Simulation summary

We ran transition-state theory on optB88-vdW//r²SCAN+rVV10 on the reaction butanal → butanal* (bound by its C and its O, with one of the surface's OH pulled off it and onto the C) on Cu$_{2}$O(100) slab with 5.6 bridge-bonded OH per nm² (native Cu oxide model) (10 Pa gas pressure, 1.43 nm² cell) (remark: r2SCAN+rVV10 missed its lab check on sticking probabilities) and found that its Arrhenius activation energy E$_{a}$ with the adsorbed state as initial state, T = 250 °C is 0.87 eV, its lg(k/s⁻¹) for the reaction starting from the adsorbed state, 250 °C is 3.4, its decadic logarithm of the reverse reaction rate constant, k in s⁻¹, at 250 °C is 5.1 and its log10 of the one-way (forward) rate per site in s⁻¹ at 250 °C, with no reverse reaction is -2.7.